Calculated properties

Compound	Space group	Method	Remark	Lowest q = 0 optical phonon frequency ν_opt (minus sign if imaginary) [1/cm]
Ca3Mg4Sc	#123	GGA-PBEsol	-	78.30
CrMn2Ni	Fm-3m	MEAM (force field)	-	160.2
YSc2In2N5	#139	GGA-PBEsol	-	94.16
LaNiBi	F-43m	BLYP	-	89.15
Y3CuAl5	#189	GGA-PBEsol	-	121.4
Ag2GaBO4	#82	GGA-PBEsol	-	54.74
YNbN2	Pnma	SevenNet-0 (machine-learned potential)	-	74.83
Mg3MnO4	#139	rigid-ion Morse (force field)	not the ground state	210.1